4H-SiC, Si self-interstitial (Si_i), 4H polytype, charge +2, atom: Si with 4 C at 1.82 to 2.00 Å and 1 Si at 2.36 Å, bonded to the defect's own Si by r2SCAN => Bader charge of Si (ground state) 2.69 e, change in the Bader charge of Si (from the perfect crystal) -0.05 e
Be4B in P4/nmm, r2SCAN structure by r2SCAN => ballistic conductance per area (across the (001) plane) 0.296 ×10¹⁵ S/m², ballistic conductance per area (across the (100) plane) 0.597 ×10¹⁵ S/m², ballistic conductance per area (across the (110) plane) 0.598 ×10¹⁵ S/m², ballistic conductance per area (across the (101) plane) 0.573 ×10¹⁵ S/m², ballistic conductance per area (across the (111) plane) 0.577 ×10¹⁵ S/m²
reaction HCOOH* → CHOH* + O* on Rh(211) precovered with 1.7 hfac per nm², 1.78 nm² cell, hfac: hexafluoroacetylacetonate by harmonic transition-state theory on rev-vdW-DF2 (remark: this method missed its lab check on clean surfaces' barriers; the search may have missed a lower arrangement of the layer; any barrier to entering the layer is left out) => log10 of the reaction probability per collision from the gas (300 °C, if the layer doesn't block it) -4.6
polar orthorhombic (Pca21) ZrO2 with Gd on 6.25% of the cation sites and compensating vacancies on 1.56% of the O sites, (001) film at +1% biaxial strain, one quasi-random Zr30Gd2O63 cell, uniform polarization reversal through the tetragonal structure by r²SCAN+rVV10 (remark: 4f levels left out) => volume per cation site (at the transition state) 34.92 Å³, computed band gap (at the transition state) 4.18 eV